Cl4K2Sn [Cc] | G0W0 with the Bethe-Salpeter equation (from r2SCAN) | calculated G0W0+BSE optical gap: 5.10 eV | lowest zero-momentum exciton energy E_X (G0W0/BSE): 5.15 eV | calculated exciton binding energy E_b accounted for in the optical band gap: 1.15 eV
Mg3NSb [Pm-3m] | r2SCANh | volume per atom: 16 Å3/atom
Ca2O4Ta [Pbca], (111)-oriented surface | r2SCAN | electron work function: 2.8 eV
GeNNa [P6_3mc] | DD-RSH-CAM with spin-orbit coupling | calculated band-gap energy: 2.9 eV